compound  space group  system  method  remark  result  measured
AuAgCu$_2$  I4/mmm  -  HSE06  doubtful: it includes the strain energy of another functional's geometry  ΔH$_f$ -0.02 eV atom⁻¹  -
scheelite LaNbO$_4$  -  (001) in-plane biaxial strain of +0.8%  PBEsol  -  static dielectric constant κ 18.2  unstrained LaNbO4 (C2/c): static permittivity = 20 (ceramic, at microwave frequency)
MgTiCu$_2$  Fm$\bar{3}$m  -  HSE06  -  volume per atom 14.6 Å³/atom  -
Al$_3$AsSb$_2$  I$\bar{4}$m2  -  PBEsol  -  calculated minimum direct band gap 0.893 eV  -
GaAlTeSSe  P1  -  PBEsol  -  ΔH$_f$ -0.60 eV atom⁻¹  -
FrRbK$_2$OCl$_2$  I4mm  -  HSE06  -  calculated minimum direct band gap 2.181 eV  -
B$_7$N$_5$As$_2$  I$\bar{4}$m2  -  MACE-MPA-0 (machine-learned potential)  doubtful: it relaxed to a cell whose proportions differ from the given one's by over 8%  volume per atom 7.7 Å³/atom  -
Au$_3$BiSe$_4$  C2/m  fixed Ag$_3$BiSe$_4$ cell  HISS  -  DOS within ~0.2 eV of E$_F$ 0.110 states/eV per atom  -